Calculated properties

Within DFT-r2SCAN, tetragonal Cu4AgZn5 (P4/mmm) is found to have a R(450 nm) of 44 %, a R(550 nm) of 78 %, a R(633 nm) of 95 % and a R(650 nm) of 96 %.
orthorhombic BaIn3Ga (Cmcm) was studied in DFT-r2SCAN, where its R(450 nm) equals 66 %, its R(550 nm) equals 60 %, its R(633 nm) equals 57 % and its R(650 nm) equals 58 %.
rhombohedral Y2AsS (R-3m) was studied in DFT-r2SCAN, where its R(450 nm) equals 25 %, its R(550 nm) equals 17 %, its R(633 nm) equals 8 % and its R(650 nm) equals 5 %.
Within DFT-r2SCAN, Ca3Rh2Ga4 (C2/m) is found to have a R(450 nm) of 51 %, a R(550 nm) of 58 %, a R(633 nm) of 58 % and a R(650 nm) of 58 %.
tetragonal Ti2PdAl (P4/mmm) was studied in DFT-r2SCAN, where its R(450 nm) equals 47 %, its R(550 nm) equals 49 %, its R(633 nm) equals 53 % and its R(650 nm) equals 53 %.
Within DFT-r2SCAN, BaCaIr2N2 (P-4m2) is found to have a R(450 nm) of 40 %, a R(550 nm) of 37 %, a R(633 nm) of 58 % and a R(650 nm) of 59 %.
Within DFT-r2SCAN, monoclinic Y6AuS5 (C2/m) is found to have a R(450 nm) of 42 %, a R(550 nm) of 57 %, a R(633 nm) of 62 % and a R(650 nm) of 62 %.
Sr2Ag3InGe4 (P-4m2) was studied in DFT-r2SCAN, where its R(450 nm) equals 48 %, its R(550 nm) equals 47 %, its R(633 nm) equals 45 % and its R(650 nm) equals 46 %.
tetragonal Ba2AgZn3Sn4 (P-4m2) was studied in DFT-r2SCAN, where its R(450 nm) equals 55 %, its R(550 nm) equals 52 %, its R(633 nm) equals 50 % and its R(650 nm) equals 50 %.
Within DFT-r2SCAN, hexagonal Sr2AuGa3 (P-6m2) is found to have a R(450 nm) of 52 %, a R(550 nm) of 57 %, a R(633 nm) of 50 % and a R(650 nm) of 47 %.
Within DFT-r2SCAN, SrMg2SnGe (I4mm) is found to have a R(450 nm) of 48 %, a R(550 nm) of 52 %, a R(633 nm) of 50 % and a R(650 nm) of 50 %.
monoclinic Y6GeC2S3 (C2/m) was studied in DFT-r2SCAN, where its R(450 nm) equals 27 %, its R(550 nm) equals 32 %, its R(633 nm) equals 33 % and its R(650 nm) equals 33 %.